First-principles data

amorphous La2Si2O7 on GaN | dielectric-dependent PBE0 (remark: a learned potential made the glass) | calculated gate dielectric bandgap 6.752 eV
Ni (111)/TiSi2 (111) (C49 type) | r2SCAN+rVV10 (remark: this method failed its lab check) | interface separation energy 3.91 J/m^2 | adhesion work (no more than twice the surface energy of the metal) 3.91 J/m^2 | Young–Dupré contact angle 54 degrees
F-43m CdS(111)A on F-43m GaAs(111)B, fit 3 | r2SCAN+rVV10 | work of separation per unit interface area 1.75 J/m^2 | shortest cross-interface distance d_min 2.34 Å
RhSi (100) on a TaC (100) substrate | r2SCAN+rVV10 | work of separation per unit area 2.59 J/m^2 | shortest film–substrate distance 2.09 Å | work function difference (RhSi minus TaC) 1.06 eV